Ta(110) with 3.3×10¹⁴ Cl/cm² on its terrace, etch step *TaO + *Cl → TaOCl(g) (the Ta is an adatom, and takes Cl from the terrace), 1.23 nm² cell | r²SCAN+rVV10 | Ta-Cl separation at the saddle point (bond formed in the reaction): 3.23 angstrom | Ta-Cl interatomic distance at the saddle point, shorter of two bonds the reaction breaks: 2.61 angstrom | Ta–Cl distance at the saddle point, longer of two bonds broken by the reaction: 4.11 angstrom | minimum possible magnitude of the TS imaginary frequency: 42 cm⁻¹